First-principles data

| Crystal | Symmetry | System | Method | Remark | Result |
|---|---|---|---|---|---|
| AgIn5Se8 | P-42m | holes | r²SCAN+SOC | The undoped crystal's own electrons and holes change the coefficient by 10 μV/K or more up to 10¹⁸ per cm³ at 600 K and up to 10¹⁹ at 900 K, and the second set's often at heavier doping and lower temperature too. Those values, of which some even have their sign reversed, hang on the gap, and on giving electrons and holes the same relaxation time. r2SCAN usually makes a gap too narrow. HSE06 gives these bands a gap of 1.19 eV | absolute Seebeck coefficient S(T = 300 K) at doping level N = 1e+18 cm⁻³ 686 μV/K; absolute Seebeck coefficient S(T = 300 K) at doping level N = 1e+19 cm⁻³ 487 μV/K; absolute Seebeck coefficient S(T = 300 K) at doping level N = 1e+20 cm⁻³ 289 μV/K; absolute Seebeck coefficient S(T = 300 K) at doping level N = 1e+21 cm⁻³ 98 μV/K |
| AlGeO$_{3}$ | P$\bar{3}$1m | p-type transport | r²SCAN+SOC | - | absolute Seebeck coefficient S(T = 300 K) at doping level N = 1e+18 cm⁻³ 495 μV/K; absolute Seebeck coefficient S(T = 300 K) at doping level N = 1e+19 cm⁻³ 300 μV/K; absolute Seebeck coefficient S(T = 300 K) at doping level N = 1e+20 cm⁻³ 129 μV/K; absolute Seebeck coefficient S(T = 300 K) at doping level N = 1e+21 cm⁻³ 63 μV/K |
| Ba$_{6}$Te$_{5}$Se | C2/m | p-type transport | r²SCAN+SOC | - | absolute Seebeck coefficient S(T = 300 K) at doping level N = 1e+18 cm⁻³ 494 μV/K; absolute Seebeck coefficient S(T = 300 K) at doping level N = 1e+19 cm⁻³ 299 μV/K; absolute Seebeck coefficient S(T = 300 K) at doping level N = 1e+20 cm⁻³ 126 μV/K; absolute Seebeck coefficient S(T = 300 K) at doping level N = 1e+21 cm⁻³ 46 μV/K |
| SrSn3Te4 | P4/mmm | electrons | HSE06+SOC | - | absolute Seebeck coefficient S(T = 300 K) at doping level N = 1e+18 cm⁻³ -235 μV/K; absolute Seebeck coefficient S(T = 300 K) at doping level N = 1e+19 cm⁻³ -106 μV/K; absolute Seebeck coefficient S(T = 300 K) at doping level N = 1e+20 cm⁻³ -65 μV/K |
| ZnC$_{8}$O$_{4}$F$_{4}$·4H$_{2}$O | P$\bar{1}$ | free carriers (electrons) | HSE06+SOC | The electrons are so heavy that they may hop rather than move in bands, which the calculation assumes | absolute Seebeck coefficient S(T = 300 K) at doping level N = 1e+18 cm⁻³ -680 μV/K; absolute Seebeck coefficient S(T = 300 K) at doping level N = 1e+19 cm⁻³ -482 μV/K; absolute Seebeck coefficient S(T = 300 K) at doping level N = 1e+20 cm⁻³ -285 μV/K; absolute Seebeck coefficient S(T = 300 K) at doping level N = 1e+21 cm⁻³ -98 μV/K |
| Ba$_{2}$ZnSi$_{2}$O$_{7}$ | C2/c | free carriers (electrons) | r²SCAN+SOC | - | absolute Seebeck coefficient S(T = 300 K) at doping level N = 1e+18 cm⁻³ -385 μV/K; absolute Seebeck coefficient S(T = 300 K) at doping level N = 1e+19 cm⁻³ -196 μV/K; absolute Seebeck coefficient S(T = 300 K) at doping level N = 1e+20 cm⁻³ -60 μV/K |
| alpha-PbO2-type zinc fluoride | - | free carriers (electrons) | r²SCAN+SOC | - | absolute Seebeck coefficient S(T = 300 K) at doping level N = 1e+18 cm⁻³ -390 μV/K; absolute Seebeck coefficient S(T = 300 K) at doping level N = 1e+19 cm⁻³ -200 μV/K; absolute Seebeck coefficient S(T = 300 K) at doping level N = 1e+20 cm⁻³ -61 μV/K |
| InGeO3 | C2/c | holes | HSE06+SOC | - | absolute Seebeck coefficient S(T = 300 K) at doping level N = 1e+18 cm⁻³ 626 μV/K; absolute Seebeck coefficient S(T = 300 K) at doping level N = 1e+19 cm⁻³ 428 μV/K; absolute Seebeck coefficient S(T = 300 K) at doping level N = 1e+20 cm⁻³ 240 μV/K; absolute Seebeck coefficient S(T = 300 K) at doping level N = 1e+21 cm⁻³ 102 μV/K |
| Zr$_{3}$Pd$_{4}$Bi$_{2}$Sb$_{2}$ | I$\bar{4}$2m | p-type transport | r²SCAN+SOC | The undoped crystal's own electrons and holes change the coefficient by 10 μV/K or more up to 10¹⁸ per cm³ at 600 K and up to 10¹⁹ at 900 K, and the second set's often at heavier doping and lower temperature too. Those values, of which some even have their sign reversed, hang on the gap, and on giving electrons and holes the same relaxation time. HSE06 gives these bands a gap of 0.78 eV | absolute Seebeck coefficient S(T = 300 K) at doping level N = 1e+18 cm⁻³ 591 μV/K; absolute Seebeck coefficient S(T = 300 K) at doping level N = 1e+19 cm⁻³ 394 μV/K; absolute Seebeck coefficient S(T = 300 K) at doping level N = 1e+20 cm⁻³ 207 μV/K; absolute Seebeck coefficient S(T = 300 K) at doping level N = 1e+21 cm⁻³ 75 μV/K |
| CsCl-type strontium oxide | - | p-type transport | r²SCAN+SOC | - | absolute Seebeck coefficient S(T = 300 K) at doping level N = 1e+18 cm⁻³ 660 μV/K; absolute Seebeck coefficient S(T = 300 K) at doping level N = 1e+19 cm⁻³ 463 μV/K; absolute Seebeck coefficient S(T = 300 K) at doping level N = 1e+20 cm⁻³ 272 μV/K; absolute Seebeck coefficient S(T = 300 K) at doping level N = 1e+21 cm⁻³ 118 μV/K |
| LiGaW$_{2}$O$_{8}$ | P2/c | p-type transport | HSE06+SOC | - | absolute Seebeck coefficient S(T = 300 K) at doping level N = 1e+18 cm⁻³ 756 μV/K; absolute Seebeck coefficient S(T = 300 K) at doping level N = 1e+19 cm⁻³ 558 μV/K; absolute Seebeck coefficient S(T = 300 K) at doping level N = 1e+20 cm⁻³ 362 μV/K; absolute Seebeck coefficient S(T = 300 K) at doping level N = 1e+21 cm⁻³ 183 μV/K |
| orthorhombic magnesium silicon nitride | - | free carriers (electrons) | r²SCAN+SOC | - | absolute Seebeck coefficient S(T = 300 K) at doping level N = 1e+18 cm⁻³ -363 μV/K; absolute Seebeck coefficient S(T = 300 K) at doping level N = 1e+19 cm⁻³ -177 μV/K; absolute Seebeck coefficient S(T = 300 K) at doping level N = 1e+20 cm⁻³ -51 μV/K |